Task: estimate the DFT (r2SCAN) result for Pd substituting for Zn in kesterite-type Cu2ZnSnS4 (1 in 4) (remark: doubtful: the moment doesn't fit the electron count, so bands are partly filled on this k-mesh).
Answer: calculated highest occupied to lowest unoccupied eigenvalue gap 0.000 eV

Q: What does hybrid DFT (HSE06) give for a neutral Ti antisite on the Zn site in B2 TiZn [Pm-3m, cubic] (32-atom cell) (remark: doubtful: the moment doesn't fit the electron count, so bands are partly filled on this k-mesh)?
A: The calculated highest occupied to lowest unoccupied eigenvalue gap is 0.000 eV, the total spin magnetic moment of the cell is 1.25 Bohr magnetons and the maximum local spin moment is 1.507 Bohr magnetons.

Q: What does DFT (PBEsol) give for neutral H at an interstitial site in Sc6Cu2O [P2_1/c, monoclinic] (36-atom cell)?
A: The calculated highest occupied to lowest unoccupied eigenvalue gap is 0.000 eV.

Q: What does HISS give for a neutral missing S atom (next to 1 Bi and 2 Sb) in a sheet of Bi2Sb2S3Te3 (20-atom cell)?
A: The calculated highest occupied to lowest unoccupied eigenvalue gap is 0.623 eV.

Task: estimate the AM05 result for neutral Cu at an interstitial site in In4Al4As3Sb5 [Cm, monoclinic] (32-atom cell).
Answer: calculated highest occupied to lowest unoccupied eigenvalue gap 0.000 eV

Task: estimate the DD-RSH-CAM result for Cr substituting for Mg in MgO [Fm-3m] (1 in 27).
Answer: calculated highest occupied to lowest unoccupied eigenvalue gap 5.779 eV, total spin magnetic moment of the cell 4 Bohr magnetons and maximum local spin moment 3.727 Bohr magnetons

Task: estimate the DFT (r2SCAN) result for Pt substituting for In in YInO3 [P6_3cm, hexagonal] (1 in 6).
Answer: calculated highest occupied to lowest unoccupied eigenvalue gap 0.620 eV

Task: estimate the BEEF-vdW result for S substituting for P (site 1 of 2) in In2NP [P3m1] (1 in 8).
Answer: calculated highest occupied to lowest unoccupied eigenvalue gap 0.000 eV

Q: What does optB88-vdW give for In6PAs2Sb3 [P3m1, trigonal]?
A: The calculated highest occupied to lowest unoccupied eigenvalue gap is 0.000 eV.

Q: What does DFT (PBEsol) give for Sb substituting for S (next to 3 Bi) in ScBiS3 [P2_1/m, monoclinic] (1 in 24)?
A: The calculated highest occupied to lowest unoccupied eigenvalue gap is 0.069 eV.

Task: estimate the HISS result for Na substituting for Ag (site 1 of 3) in Ag2SnSe3 [Fdd2, orthorhombic] (1 in 8).
Answer: calculated highest occupied to lowest unoccupied eigenvalue gap 0.853 eV

Q: What does SCAN give for In2Ga6As3Sb5 [Fmm2, orthorhombic]?
A: The calculated highest occupied to lowest unoccupied eigenvalue gap is 0.093 eV.

Q: What does PBE0+SOC give for Na substituting for Cu (site 2 of 2) in Cu2ZnGeTe4 [I-4] (1 in 8)?
A: The calculated highest occupied to lowest unoccupied eigenvalue gap is 1.240 eV.

Q: What does r²SCANh give for CuSiO3 [Pmma, orthorhombic] (remark: not the ground state)?
A: The calculated highest occupied to lowest unoccupied eigenvalue gap is 2.905 eV and the maximum local spin moment is 0.732 Bohr magnetons.

Q: What does DFT (r2SCAN) give for Cu substituting for Fe in K2FeGeTe4 [I-42m, tetragonal] (1 in 4)?
A: The calculated highest occupied to lowest unoccupied eigenvalue gap is 0.000 eV.

Q: What does HSE12 give for P substituting for Mo in epsilon-MoO3 (6.25% P)?
A: The calculated highest occupied to lowest unoccupied eigenvalue gap is 2.927 eV, the total spin magnetic moment of the cell is 1 Bohr magnetons and the maximum local spin moment is 0.668 Bohr magnetons.